Simulation summary

At the HSE06-D3(BJ)//r2SCAN+rVV10 with a ωB97M-V cluster correction level, the etch step (*O)SiF2(CH3) + HF(g) + H2O(g) → *OH + H2O(g) + SiF3(CH3)(g) (HF breaking the last Si-O back bond, with H2O as the proton's relay) on (101)-oriented α-cristobalite SiO$_{2}$ with 4.9 single surface silanol groups per square nanometer (in-plane cell area of 1.63 nm²) (remark: not checked against measurements) shows a co-adsorption energy of the two reactant molecules (negative if bound) of -1.30 eV, a reaction energy ΔE$_{r}$ (free reactants → free products) of 0.04 eV, a relative energy of the adsorbed product state (separated reactants = 0) of -0.99 eV and an energy required to desorb both gaseous products of 1.03 eV.
At the rev-vdW-DF2//r2SCAN+rVV10 level, the etch step (*N)2(*NH)SiF + HF(g) + NH3(g) → (*N)2SiF2 + *NH2 + NH3(g) (HF breaking the Si-N back bond (to *NH), with NH3 as the proton's relay) on amorphous Si$_{3}$N$_{4}$ with NH$_{2}$ and NH surface densities of 4.3 and 4.3 nm⁻² (attack on the 1.70 Å bond of the Si with pre-reaction bonds to F (1.61 Å) and N (1.70, 1.78, 1.82 Å), in a cell of 1.16 nm²) (remark: not checked against measurements; a proton is already shared or passed in the adsorbed state; one patch of a glass that a learned potential made; one site of one small amorphous model; the surface is metastable, as it has a lower form) shows a co-adsorption energy of the two reactant molecules (negative if bound) of -1.57 eV.